Simulation summary

bare amorphous InGaZnO4 substrate, C atom (in C6H18N3Ti; bonded to 3 H and N; one of 6 alike) of reacted Ti(NMe2)4 (split into C6H18N3Ti (on O and Zn) and C2H6N (on Ga)), coverage = 0.86/nm2 | HSE06 ΔSCF on r2SCAN+rVV10 geometries (remark: not checked against measurements; one small patch, and a learned potential made the glass; other products may be lower) | C 1s core-level shift (CLS) referenced to C bonded to 3 H and N in a free Ti(NMe2)4 molecule: 1.02 eV